compound & case & theory & remark & result \\
\hline
free-standing (100) slab of antipolar orthorhombic (Pbca) ZrO$_{2}$ with 6 cation layers & 10.1 × 5.3 × 5.1 Å cell setting, +3% equibiaxial strain, adsorbate-free & r2SCAN+rVV10 & the same calculation in HSE06 missed its lab check; it may have no barrier to the lower form; only metastable; the k-mesh can miss a band edge & ionization energy from the bulk VBM averaged over both surfaces 7.92 eV \\
a free-standing (112) film of 6 cation layers cut from anatase (I41/amd) TiO2 & bare & one-shot HSE06 on r2SCAN+rVV10 orbitals and geometries & this method missed its lab check; the k-mesh can miss a band edge & ionization energy from the bulk VBM averaged over both surfaces 8.88 eV \\
free-standing (110) slab of tetragonal (P42/nmc) Hf$_{0.5}$Zr$_{0.5}$O$_{2}$ with 6 cation layers & indexing cell: 3.6 × 3.6 × 5.2 Å, cation order: alternating Hf/Zr planes, H$_{2}$O coverage: 3 per 26 Å² cell on each face & HSE06 on r2SCAN+rVV10 geometries & this method missed its lab check; some molecules are loosely bound and turn easily; sensitive to the arrangement of H; the k-mesh can miss a band edge & ionisation energy from the bulk band edge (face with the higher vacuum level) 7.08 eV; bulk-referenced ionization potential on the side with the lower vacuum level 6.76 eV \\
unsupported ($\bar{1}$11) nanosheet comprising 5 cationic layers of m-HfO$_{2}$ (P21/c) & after adsorption of 1 NH$_{3}$ per 44 Å² on each of the two surfaces & one-shot HSE06 on r2SCAN+rVV10 orbitals and geometries & this method missed its lab check; sensitive to the arrangement of H; the k-mesh can miss a band edge & ionization energy from the bulk VBM averaged over both surfaces 6.42 eV \\